Task: estimate the DFT-r2SCAN result for the (1 0 0) facet of AlCoO3 [Pna21] (no spin).
Answer: γ_surf 2.40 J m⁻²

Task: estimate the r2SCAN+rVV10 result for the (100) surface of LiBaAl3N4 [Cm] (remark: may be polar).
Answer: γ_surf 1.21 J m⁻²

Q: What does DFT-r2SCAN give for the (10-17) facet of Ca5TeS4 [R-3m]?
A: The γ_surf is 0.55 J m⁻².

Q: What does DFT-r2SCAN give for the (0001) facet of MgBi2O6 [P-31m] (remark: may be polar)?
A: The γ_surf is 1.12 J m⁻².

Q: What does DFT-r2SCAN give for the (112) surface of Cd15PbGe8Si8P32 [P-4] (remark: may be polar)?
A: The γ_surf is 0.78 J m⁻².

Task: estimate the DFT-r2SCAN result for the (0 0 1) facet of GaTi2GeC [Pnma].
Answer: γ_surf 1.57 J m⁻²

Q: What does DFT-r2SCAN give for the (101) surface of TiNi2Rh [P4/mmm]?
A: The γ_surf is 2.69 J m⁻².

Q: What does DFT-r2SCAN give for the (2 0 -1) facet of AuGe6P6 [C2/m]?
A: The γ_surf is 0.10 J m⁻².